- a-InGaZnO (In:Ga:Zn = 5:1:3), In atom (bonded to 5 O at 2.05 to 2.28 Å), quenched sample no. 6, free of defects: HSE06 on r²SCAN geometries (remark: such values missed their lab check, which had only other elements; a learned potential made the glass) ¹¹⁵In NMR quadrupolar coupling parameter C_Q -373 MHz
- Al(CH2CHCH2)Cl2(a) → AlCl2(a) + CH2CHCH2(a) at the Al-terminated NiAl(100) surface: r²SCAN+rVV10//rev-vdW-DF2 (remark: the same calculation in rev-vdW-DF2 missed its lab check) barrier height from the adsorbed reactant to the transition state 0.27 eV, saddle-point energy with respect to the gaseous reactant -3.33 eV